First-principles data

DFT-r2SCAN predicts that Ir₂ZnSi (P4/mmm, no. 123) has a worst-axis resistivity scaling figure of merit ρ_0 × λ of 14.5 ×10⁻¹⁶ Ω m².